crystal & space group & system & theory & remark & ΔH$_f$ [eV atom⁻¹] & measured \\
\hline
Zr$_2$TaCo$_3$ & Cm & - & PET-OMat-S (machine-learned potential) & - & -0.15 & - \\
LaGdCuO$_4$ & Cmmm & - & PBEsol & - & -2.69 & - \\
tetragonal Nb$_3$Si & - & - & PBEsol & - & -0.47 & - \\
NbPtS$_4$ & P2/m & - & LDA & - & -0.80 & - \\
HfNbN$_2$ & C2/m & C2/m site ordering & r²SCAN+rVV10 & doubtful: it includes the strain energy of another functional's geometry & -1.65 & - \\
B2 NiSi & Pm-3m & - & SevenNet-0 (machine-learned potential) & - & -0.33 & NiSi (Pnma): formation enthalpy -20.6 kcal/mol (298 K) \\
YScAl$_2$N$_4$ & R$\bar{3}$m & - & PET-OMAD-S+D3(BJ) (machine-learned potential) & - & -1.65 & - \\
SrV$_2$Ta$_2$O$_9$ & Cmc2$_1$ & - & PBE+U & - & -3.04 & - \\